Simulation summary

When a Cu atom occupying a Si lattice site (site 2 of 2) in α-SrSiO₃ (1 out of 6) is calculated with HSE, the theoretical largest energy gap near the Fermi level is 3.121 eV, the theoretical occupied-unoccupied gap is 2.006 eV, the total magnetization of the cell is 3 Bohr magnetons and the highest spin moment of any atom is 1.018 Bohr magnetons. When an Al atom occupying a Te lattice site in Rb₂TeCl₂Br₄ (I4/m) (1 out of 4) is calculated with r²SCAN, the theoretical largest energy gap near the Fermi level is 2.372 eV and the theoretical occupied-unoccupied gap is 0.000 eV. When ThNa₂Rb₂O₄ (C2/m) is calculated with r²SCANh, the theoretical largest energy gap near the Fermi level is 3.149 eV and the theoretical occupied-unoccupied gap is 3.149 eV. We ran DD-r²SCANH on a Si atom occupying a Sn lattice site in kesterite SnZnCu₂S₄ (Si doping level: 12.5%) and found that its theoretical largest energy gap near the Fermi level is 1.509 eV and its theoretical occupied-unoccupied gap is 1.509 eV. We ran HSE on a Cl atom occupying a Se lattice site in CdY₂Se₄ (I4₁/amd) (1 out of 16) and found that its theoretical largest energy gap near the Fermi level is 1.556 eV and its theoretical occupied-unoccupied gap is 0.000 eV. When Ga₃In₅P₅Sb₃ (P1) is calculated with r²SCAN+D3(BJ), the theoretical largest energy gap near the Fermi level is 0.321 eV and the theoretical occupied-unoccupied gap is 0.321 eV. We ran r²SCAN0 on CaSrTe₄ (P4/nbm) and found that its theoretical largest energy gap near the Fermi level is 1.627 eV and its theoretical occupied-unoccupied gap is 1.627 eV. When Ge substituting for O in ilmenite CdSnO3 (R-3) (1 in 24) is calculated with DD-RSH-CAM, the theoretical largest energy gap near the Fermi level is 2.396 eV and the theoretical occupied-unoccupied gap is 1.082 eV. Measurements on undoped CdSnO3 (ilmenite, R-3) find a band gap of 3.07 eV.